potassium hexachloromanganate(IV) [#225] by DFT-HSE06 → theoretical max. energy gap near E_F 1.872 eV, theoretical electronic gap between occupied and empty levels 1.872 eV, largest local magnetic moment (spin contribution) 3.279 Bohr magnetons
(110)-oriented In3Te surface [#123], 13.9 Å thick film by HSE03 → work function Φ 4.05 eV